[DFT-r2SCAN] Y₃Al₅O₁₂ garnet, Cr-on-Al substitution (CrAl), lattice site of multiplicity 16 and Wyckoff letter a, bonded to 6 O, bond lengths averaging 1.92 Å: on-site magnetic moment of Cr in the +1 charge state, integrated over the PAW sphere = 1.87 Bohr magnetons, on-site magnetic moment of Cr in the 0 charge state, integrated over the PAW sphere = 2.64 Bohr magnetons, on-site magnetic moment of Cr in the -1 charge state, integrated over the PAW sphere = 3.31 Bohr magnetons